V3NbRu2 [P4/mmm] by LDA → volume 14 Å^3/atom
CsZn4P3 [P4/mmm] by HSEsol → calculated band gap 0.8 eV
Ga3AlN2Sb2 [No. 35] by HSE → heat of formation 0.0 eV/atom
Ba6Sr2MgCa3 [No. 44] by SOGGA → heat of formation 0.0 eV/atom
ZnScSe2 [No. 166], cell parameters taken from MgScSe2 by PET-OMat-S (machine-learned potential) (remark: without LO-TO splitting) → highest optical phonon frequency at Γ 278 cm^-1
MgCd2Se3 [Cmc21] by HISS (remark: without LO-TO splitting) → highest optical phonon frequency at Γ 283 cm^-1
potassium hexafluoroiridate(V) [No. 166] by r²SCAN → heat of formation -2.1 eV/atom
Sc2NiTl [P4/mmm] by r²SCAN → volume 19 Å^3/atom
Tl3NbO4 [No. 44], 6 GPa by r²SCAN → volume 18 Å^3/atom
Ca3S2Se [Immm] by r²SCAN → calculated E_g^dir 3.190 eV
In5Ga2N5As2 [R3m], at 3 GPa by LDA → near-Fermi-level density of states (DOS, window half-width ≈ 0.4 eV) 0.109 states/eV per atom
Sn2GeSiO8 [No. 12] by r²SCAN → directionally averaged hole effective mass (harmonic mean) 1.393 m₀
SrMgGaGe2 [I-4m2] by r²SCAN (remark: without LO-TO splitting) → highest optical phonon frequency at Γ 259 cm^-1
NaScOsH6 [No. 216], 8 GPa by GGA-PBEsol → calculated band gap 2.9 eV
Ca3GaO [Pm-3m] by r²SCAN+rVV10 → volume 22 Å^3/atom
VWRhNi [No. 47] by HSE (remark: without LO-TO splitting) → highest optical phonon frequency at Γ 275 cm^-1